Simulation summary

Within optB86b-vdW on r²SCAN geometries, Y dissolved in Au (Fm-3m, #225) (remark: the same calculation in r2SCAN missed its lab check on differences between solutes) is found to have a Q_vac (equilibrium, from the most stable site) of 1.22 eV.
Within optB86b-vdW on r²SCAN geometries, K dissolved in W (Im-3m, #229) (remark: the same calculation in r2SCAN missed its lab check on differences between solutes) is found to have a Q_vac (equilibrium, from the most stable site) of 4.48 eV.
Within optB86b-vdW on r²SCAN geometries, Ti dissolved in Ag (Fm-3m, #225) (remark: the same calculation in r2SCAN missed its lab check on differences between solutes) is found to have a Q_vac (equilibrium, from the most stable site) of 1.83 eV.
Within r²SCAN, Sb dissolved in Cu (Fm-3m, #225) (remark: this method missed its lab check on differences between solutes) is found to have a Q_vac (equilibrium, from the most stable site) of 1.62 eV.
Within r²SCAN, dissolved Pt in Zr (P63/mmc) (remark: this method missed its lab check on differences between solutes) is found to have a Q_vac (equilibrium, from the most stable site) of 3.05 eV.
Within PBEsol on r²SCAN geometries, Hf dissolved in Al (Fm-3m, #225) (remark: the same calculation in r2SCAN missed its lab check on differences between solutes) is found to have a Q_vac (equilibrium, from the most stable site) of 2.01 eV.
Dissolved Li in Ti (P63/mmc) was studied in optB86b-vdW on r²SCAN geometries (remark: the same calculation in r2SCAN missed its lab check on differences between solutes; this route is in doubt), where its Q_vac (equilibrium, from the most stable site) equals 2.58 eV.
Sb dissolved in Ta (Im-3m, #229) was studied in RPBE on r²SCAN geometries (remark: the same calculation in r2SCAN missed its lab check on differences between solutes), where its Q_vac (equilibrium, from the most stable site) equals 3.43 eV.
Au dissolved in Os (P6_3/mmc, #194) was studied in RPBE on r²SCAN geometries (remark: the same calculation in r2SCAN missed its lab check on differences between solutes), where its Q_vac (equilibrium, from the most stable site) equals 5.45 eV.
Be dissolved in Re (P6_3/mmc, #194) was studied in RPBE on r²SCAN geometries (remark: the same calculation in r2SCAN missed its lab check on differences between solutes), where its Q_vac (equilibrium, from the most stable site) equals 4.42 eV.